First-principles data

| Crystal | Space group | System | Method | Remark | Result |
|---|---|---|---|---|---|
| hydroxylated m-HfO$_2$($\bar{1}$11) with 2.3 terminal and 2.3 bridging OH groups per nm² | - | band of the Hf-O stretch of OH bonded to Hf (mixed with the motion of the slab's own bonds; one mode per cell) at the reacting site before the step O-H* + Ru(EtCp)(dmpd) → O-Ru(EtCp)* + Hdmpd (dmpd = 2,4-dimethylpentadienyl), 1.3 nm² per periodic cell | rev-vdW-DF2 | - | average length of the bonds undergoing the stretching vibration 2.050 Å |
| CH$_2$CHCH$_2$ adsorbed on Ni-terminated δ-Ni$_2$Si(100) (axes b < a < c) precovered with 11.5 Si per nm² | - | slab cell with a surface area of 1.05 nm² | rev-vdW-DF2 | the surface itself rearranges | shortest adsorbate-to-substrate C–Si bond distance 1.94 Å; r(C–H) within the adsorbate 1.10 Å; intramolecular C–C bond length of the adsorbed species 1.55 Å |
| INT2 on the aqueous-phase pathway for Si–N bond breaking by H$_3$PO$_4$ in the SiF$_3$-NHSiF$_3$ cluster model of silicon nitride | - | 3 further explicit waters, etchant at 1 mol/L, associative path; at this point: adduct | ωB97M-V/SMD//B3LYP-D4 | - | Si(central)–N(leaving) Wiberg index 0.62; partial charge on the central Si from IAO population analysis 1.93 e; IAO atomic charge on the departing N atom -1.23 e |
| amorphous mixed oxide of indium, gallium and zinc in the atomic proportions 1:2:1 | - | O atom (bonded to 2 Ga and 1 Zn; 3.94 Å from the defect) at interstitial H (charge -1; as a hydroxyl; nearest metals Ga at 2.5 Å, In at 2.7 Å, In at 3.0 Å, Ga at 3.1 Å and Zn at 3.1 Å) | LAK on r2SCAN geometries | such values missed their lab check; a learned potential made the glass; it may ionize in a larger cell; metals trap two of the electrons, and in HSE06 such forms are almost never as stable as charge +1 | ¹⁷O quadrupole coupling constant (C_Q) 5.17 MHz |
| reaction SiHCl3* → SiHCl2* + Cl* on Si-terminated PtSi(011) (axes b < a < c) precovered with 3.8 CH2CHCH2 per nm² | - | slab cell with a surface area of 1.58 nm² | harmonic transition-state theory on RPBE//rev-vdW-DF2 | the barrier may be too high, as the path starts above the reactants' lowest state; the layer rearranges into a higher form than its reference, and a lower one may exist; DFT didn't follow the whole path; the reactant is unbound in this method, so this means little | decadic logarithm of the forward rate coefficient in s⁻¹ at 200 °C -12.2; decadic logarithm of the forward rate coefficient in s⁻¹ at 300 °C -8.1; decadic logarithm of the forward rate coefficient in s⁻¹ at 400 °C -5.2 |
| HfZrO4 | P-1 | Sr on Zr's site, an ordered alloy, with the pure elements as reservoirs | HSE06 hybrid DFT | a hybrid suits this metal reservoir poorly; not checked against measurements | defect formation energy at mid-gap 4.90 eV; defect charge state q (E$_F$ at midgap) -2 e; formation energy in the +1 charge state with the Fermi level at the valence band maximum 6.98 eV; formation energy in the 0 charge state with the Fermi level at the valence band maximum 7.81 eV; formation energy in the -2 charge state with the Fermi level at the valence band maximum 10.35 eV |
| AlN | - | Cr-on-Al substitution, charge 0, spin 3/2, about Cs symmetry, nucleus: Al with 4 N at 1.88 to 1.90 Å, 3.03 Å from the atom with the most spin, mean of 2 alike | DD-PBE0 on HSE06 geometries | the isotropic part lacks core polarization | a$_{iso}$(²⁷Al) 3.84 MHz; axial part b of the aluminum-27 hyperfine interaction (A∥ = A$_{iso}$ + 2b) 0.79 MHz |
| amorphous Ga-Zn oxide (Ga:Zn = 1:1) | - | Zn atom (bonded to 5 O; 2.95 Å from the defect) at interstitial H (charge -1; as a hydroxyl; nearest metals Zn at 2.3 Å, Zn at 2.4 Å, Ga at 2.6 Å, Zn at 2.9 Å and Ga at 2.9 Å) | r2SCAN meta-GGA | such values missed their lab check; a learned potential made the glass; metals trap two of the electrons; includes a lasting rearrangement of the glass | ⁶⁷Zn quadrupole coupling C_Q (eQV_zz/h) -16.7 MHz; EFG tensor asymmetry 0.80 |
| an extra Fe atom in hydrogenated amorphous silicon carbonitride (SiCN:H) with 39% H | - | mean over cells' lowest sites | r2SCAN+rVV10 on r2SCAN geometries | not checked against measurements; the glass is a bond-switching model; charge or spin leaves the guest in some cells; an electronic state is unsure; inside a band | (+3/+2) CTL above the VBM -1.24 eV |
| hexagonal La2O3 | P-3m1 | vanadium (V, which isn't a vacancy) on La's site, charge 0, spin 1, about C3v symmetry, nucleus: O with 1 V at 1.91 Å and 3 La at 2.51 to 2.57 Å, 1.91 Å from the atom with the most spin, mean of 3 alike | DD-PBE0 on HSE06 geometries | - | ¹⁷O isotropic hyperfine coupling constant 2.75 MHz; ¹⁷O dipolar hyperfine coupling T (A∥ = a$_{iso}$ + 2T) -3.52 MHz; ¹⁷O NQCC 1.23 MHz; net spin within the atom's Voronoi cell 0.020 electrons |
| clean InP(110) | - | reaction N (adatom) + P (top layer) → N (top layer) + P (adatom) (incorporation of an adatom), 1.47 nm² cell | r2SCAN+rVV10 | - | ⟨r⟩ of the N–host bonds with N in the adatom position 1.83 Å |
| YAG (Y3Al5O12) | Ia-3d | interstitial Co | DD-RSH-CAM | this charge state isn't settled | minimum Co–O interatomic distance in charge state -1 1.93 Å |
| low-density amorphous structure of InGaZnO$_4$ at 5.53 grams per cubic centimetre | - | O atom (of a hydroxyl; neighbours In at 2.13 Å (which has 6 O), In at 2.13 Å (5 O); H at 0.972 Å; 0.97 Å from the defect) at interstitial H (charge +1; as a hydroxyl; nearest metals In at 2.6 Å, In at 2.7 Å, Zn at 2.8 Å, Zn at 3.0 Å and In at 3.1 Å) | LAK with a full core hole on r2SCAN geometries | such values missed their lab check; a learned potential made the glass | chemical shift of the O K absorption edge onset vs. the same atom with the defect absent 2.28 eV; O K-edge absorption centroid shift relative to the same atom without the defect 0.91 eV |
| zircon-type HfSiO$_4$ | - | Al–H complex ($\mathrm{Al_{Si}}$–$\mathrm{H_{i}}$), charge -1, spin 1/2, about C1 symmetry, nucleus: Al with 4 O at 1.73 to 1.75 Å and 1 H at 1.93 Å, part of the defect, 1.93 Å from the atom with the most spin | HSE06 hybrid DFT | this charge is never the stable one | ²⁷Al nuclear quadrupole coupling constant (NQCC) -9.01 MHz; asymmetry parameter of the electric-field-gradient (EFG) tensor 0.27; net spin within the atom's Voronoi cell 0.003 electrons; spin-up minus spin-down s occupation in the atom's PAW sphere -0.003 electrons; spin-up minus spin-down p occupation in the atom's PAW sphere -0.001 electrons; d-projected spin magnetization within the atom's PAW sphere 0.005 electrons |
| C on O's site with added H near the interface of amorphous Al2O3 on bixbyite In2O3(001) | - | 0.4 Å into the amorphous Al2O3 from interface 1 | HSE06 hybrid DFT | one site in one model; shallow levels aren't counted; the passivant doesn't stay bonded at the defect; a nearby site is lower; a lower state of another sort isn't counted; includes a wider rearrangement of the stack; its depth differs with its charge | q$_{stable}$ (E$_F$ = E$_{VBM}$ of bixbyite In$_2$O$_3$) 7 e; net charge of the most stable defect state when E$_F$ coincides with E$_C$ of bixbyite In$_2$O$_3$ 5 e |
| Ge(100)-(2×1) with every dimer capped by one SH and one H, the SH groups aligned on one side of the row | - | Cl atom (in Cl3Hf; bonded to Hf; Cl-Hf 2.30 Å) of the adsorbed product of the step S-H* + HfCl4 → S-HfCl3* + HCl, θ = 0.78 nm⁻² | r2SCAN ΔSCF on r2SCAN+rVV10 geometries | not checked against measurements; the product may have lower forms | Cl 2p3/2 core-level shift (CLS) from the line of Cl bound to Hf in gas-phase HfCl$_4$ -1.78 eV; Cl 2p3/2 BE shift, initial-state part (reference: Cl bonded to Hf in gas-phase HfCl$_4$) -0.32 eV; final-state contribution to the Cl 2p3/2 core-level shift relative to Cl bonded to Hf in gas-phase HfCl$_4$ -1.46 eV |
| amorphous mixed oxide of indium, gallium and zinc in the atomic proportions 2:3:1 | - | O atom (bonded to 3 Ga; 2.55 Å from the defect) at interstitial H (charge -1; as a hydroxyl; nearest metals Ga at 2.4 Å, Zn at 2.6 Å, In at 2.8 Å, Ga at 3.0 Å and Ga at 3.1 Å) | r2SCAN meta-GGA | such values missed their lab check; a learned potential made the glass; metals trap two of the electrons, and in HSE06 such forms are almost never as stable as charge +1; includes a lasting rearrangement of the glass; the sign means little, as η is near 1 | ¹⁷O quadrupole coupling constant (C_Q) 5.54 MHz; EFG tensor asymmetry 0.96 |
| amorphous gallium-zinc oxide (1:2 Ga:Zn) | - | Zn atom (bonded to 4 O at 1.94 to 2.05 Å), quenched sample no. 5, free of defects | LAK on r2SCAN geometries | such values missed their lab check; a learned potential made the glass | ⁶⁷Zn quadrupole coupling C_Q (eQV_zz/h) 29.3 MHz |
| amorphous indium-zinc oxide (1:2 In:Zn) | - | O atom (bonded to 2 In and 2 Zn; 3.82 Å from the defect) at interstitial H (charge -1; as a hydroxyl; nearest metals Zn at 2.4 Å, Zn at 2.4 Å, Zn at 2.4 Å, Zn at 2.4 Å and In at 2.5 Å) | r2SCAN meta-GGA | such values missed their lab check; a learned potential made the glass; it may ionize in a larger cell; metals trap two of the electrons, and in HSE06 such forms are almost never as stable as charge +1 | ¹⁷O quadrupole coupling constant (C_Q) -2.19 MHz; EFG tensor asymmetry 0.72 |
| the aqueous cleavage of the In-O bond of [In(OH)3-OSi(OH)3]⁻ (a cluster model of a silicate of In) by HF | - | 3 further explicit waters, etchant at 1 mol/L, an alternative to the lowest path found, a path on which the metal first binds the new group | LC-ωPBE-D3(BJ)/SMD//B3LYP-D4 | this method missed its lab check; the metal has fewer neighbors than in many solids, so may react far more easily than its film; the metal may hold too few waters; ωB97M-V's barriers on metals are below measured ones; forms with a further bridge, which can be much lower, were left out | largest free energy barrier at 25 °C measured from the reactants or any preceding minimum 31.0 kJ/mol |
| adsorbed Al(N(CH$_3$)$_2$)F$_2$ on the Al-terminated (10$\bar{1}$1) facet of Ni$_2$Al$_3$ | - | - | optB88-vdW//rev-vdW-DF2 | the same calculation in rev-vdW-DF2 missed its lab check on binding energies | G$_{ads}$ (harmonic), 10 Pa, 200 °C -1.58 eV; G$_{ads}$ (harmonic), 10 Pa, 300 °C -1.29 eV; G$_{ads}$ (harmonic), 10 Pa, 400 °C -1.00 eV |
| V-doped Ge (Fd-3m, 6.8×10²⁰ cm⁻³, 1.56 at.% substitutional V) | - | periodic neutral impurities, r2SCAN lattice of the undoped host, spin-orbit coupling neglected, conduction band minimum taken at the L point | LAK on r2SCAN geometries | the same calculation in HSE06 missed its lab check | rigid-band blue shift of the absorption edge of the undoped host at the same hole density 0.589 eV; m$_{opt}$ (pristine host, rigid-band model, equal hole density) 0.296 m₀; unscreened plasma energy E$_p$ for an equal density of holes in the frozen band structure of the undoped crystal 1.78 eV |
| amorphous In-Ga-Zn oxide (In:Ga:Zn = 1:4:1) | - | O atom (of a hydroxyl; neighbours Ga at 1.93 Å (which has 4 O), Ga at 1.98 Å (5 O); H at 1.003 Å; 1.0 Å from the defect) at interstitial H (charge +1; as a hydroxyl; nearest metals Ga at 2.3 Å, Ga at 2.4 Å, Ga at 2.7 Å, Ga at 3.0 Å and Ga at 3.0 Å) | r2SCAN ΔSCF | a learned potential made the glass; without the cell's charged background, about 0.2 eV higher per unit of positive charge | O 1s XPS binding energy shift vs. the mean over O atoms in the defect-free film 1.25 eV |
| 4H-SiC | P6$_3$mc | C–F complex ($\mathrm{C_{Si}}$–$\mathrm{F_{C}}$), 4H polytype, charge +2, spin 1/2, on the hexagonal site of Si and the quasi-cubic site of C, about Cs symmetry, nucleus: F with 2 Si at 1.89 Å, part of the defect, 2.7 Å from the atom with the most spin | HSE06 hybrid DFT | - | net spin within the atom's Voronoi cell 0.026 electrons; spin-up minus spin-down s occupation in the atom's PAW sphere 0.004 electrons; spin-up minus spin-down p occupation in the atom's PAW sphere 0.001 electrons |
| acac dissociation from adsorbed Ir(acac)(CO)$_2$ into Ir(CO)$_2$* + acac* on O-precovered Ir(211) (7.7 O/nm²) | - | 1.82 nm² cell, acac: acetylacetonate | harmonic transition-state theory on RPBE//rev-vdW-DF2 | may be too fast, as any rise to the separated fragments isn't counted | log10 γ (reaction probability per gas-phase collision with the surface, no blocking by the layer, 300 °C) -28.0 |
| bare Mo(110) | - | band of the rock of CH3 bonded to C (mixed with the bend of CH bonded to two C and N; the 4th highest in wavenumber of 8 such; 2 modes per cell) at the reacting site after the step SiH3(NiPr2) → SiH3* + NiPr2*, 1.1 nm² cell | r2SCAN+rVV10 | not checked against measurements; the product may have lower forms | infrared intensity per cell for polarization perpendicular to the surface 0.3 km/mol |
| sinoite (Si$_2$N$_2$O) | - | vanadium-on-Si substitution, overall spin moment 2 μB when the defect charge is -1, 3 μB when it is -2 | DD-r2SCAN | - | (−1/−2) CTL above the VBM 6.97 eV; (−1/−2) CTL below the CBM 1.08 eV |
| orthorhombic YF$_3$ | Pnma | C in an interstitial position | DD-RSH-CAM | a lower state may be missing; the host's gap may be too wide; this method missed its lab check | (+4/+2) CTL above the VBM 5.77 eV; (+4/+2) CTL below the CBM 7.75 eV |
| ferroelectric LiTaO$_3$ | - | Pt in an interstitial position | HSE06 hybrid DFT | a lower state may be missing; a charge may not be stable; a further charge may be stable; the carriers may be the host's own; the guest may have taken a host atom's site; this method missed its lab check | upper limit of the stable charge-state range 6 e |
| clean W(110) | - | band of the C-H stretch of CH3 bonded to Si and W (the lower in wavenumber of 2 such; 2 modes per cell) at the reacting site after the step SiMe3(NMe2) → SiMe3* + NMe2*, 1.1 nm² per periodic cell | GGA-PBEsol | the product may have lower forms | average length of the bonds undergoing the stretching vibration 1.153 Å |
| the reactant complex of the gas-phase reaction Mo(MeCp)(CO)(NO) + Si(OH)(OSiH3)3 → MoH(OSi(OSiH3)3)(MeCp)(CO)(NO) | - | singlet; second reactant: a molecular model of a lone silanol; surface modeled: silica | ωB97X-D3(BJ) | - | d(H–O) for the bond broken by the reaction 0.96 Å; bond order (Mayer) of the H–O bond broken on going from reactants to products 0.92; distance between the Mo and H atoms that become bonded in the reaction 3.82 Å; MBO of the Mo–H bond that forms in the reaction 0.00; distance between the Mo and O atoms that become bonded in the reaction 3.92 Å; MBO of the Mo–O bond that forms in the reaction 0.00 |
| α-cristobalite SiO$_2$(101) surface with 4.9 single silanol groups per nm² | - | band of the bend of OH bonded to In (mixed with the torsion of OH bonded to Si; the higher in wavenumber of 2 such; one mode per cell) at the reacting site after the step In-O-H* + HfCl4 → In-O-HfCl3* + HCl (earlier: InMe3 binds at O-H and loses Me as CH4, then H2O replaces the grafted group's Me with OH, releasing CH4 (twice)), 1.6 nm² per periodic cell | GGA-PBEsol | not checked against measurements; another conformer than in r2SCAN+rVV10; the product may have lower forms; rough, from few k-points | infrared intensity per cell, sum of the two in-plane polarizations 180 km/mol |